We ran PET-OMat-S (machine-learned potential) on neutral interstitial Ge in orthorhombic ordered Si0.5Ge0.25Sn0.25 (Pmm2) (32-atom cell, from the pure elements) and found that its formation enthalpy is 2.51 eV.
We ran r2SCAN on neutral antisite Zr on the Pd sublattice (7-fold site) in monoclinic ZrTiPd2Si4 (Pm) (32-atom cell, from the pure elements) (remark: doubtful: it includes the strain energy of another functional's geometry) and found that its formation enthalpy is -0.50 eV.